Calculated properties

| compound | space group | case | theory | theoretical electronic band gap [eV] |
|---|---|---|---|---|
| Hf2Ti2SnS10 | C2/m, no. 12 | 2D slab, 1L nanosheet | HSE06+D3(BJ) | 1.5 |